| crystal | space group | case | method | remark | smallest ħω of the three localized F modes in a rigid host lattice [meV] | energy quantum of the second-highest of the three localised fluorine vibrations with the host held fixed [meV] | highest F vibrational frequency ħω in the rigid-lattice approximation [meV] |
|---|---|---|---|---|---|---|---|
| VC | Fm-3m | one F atom captured by the V monovacancy, F coordinated by 5 V and 10 C, host C displaced from the lattice sites | DFT-r2SCAN | run without spin, though r2SCAN would give the crystal moments | 33 | 34 | 40 |